We ran r2SCAN meta-GGA on an In atom (bonded to 5 O; 3.66 Å from the defect) at an O vacancy holding two H (charge 0; as two H on metals; the missing O was bonded to 2 In and 2 Zn; nearest metals Zn at 1.8 Å, Zn at 2.0 Å, In at 2.2 Å, Ga at 3.4 Å and Ga at 3.5 Å) in amorphous InGaZnO4 (cooled at 270 K/ps) (remark: such values missed their lab check, which had only other elements; a learned potential made the glass; includes a lasting rearrangement of the glass) and found that its ¹¹⁵In quadrupolar coupling constant C_Q is 188 MHz and its asymmetry parameter η of the electric field gradient tensor is 0.72.